First-principles data

Task: estimate the r²SCAN result for a Si-for-N substitution (Si_N) in wurtzite GaN (net spin 0 μB at charge +5 and 1 μB at charge +4) (remark: it has rearranged away from the named sites; one charge is never the lowest (negative U); the same atoms are lower as another defect; an unsure charge correction; such energies were too low in their lab check).
Answer: vertical photoluminescence energy for electron capture at charge +5 1.25 eV and E_opt (vertical), hole photoionization to the valence band from charge +5 1.12 eV